First-principles data

We ran r2SCAN on MAX-phase Zr2InN (face: (0 0 1), rich: N) and found that its surface energy of the lowest termination of (001) at the N-rich limit is 1.17 J/m² and its work function of the lowest termination of (001) at the N-rich limit is 4.01 eV.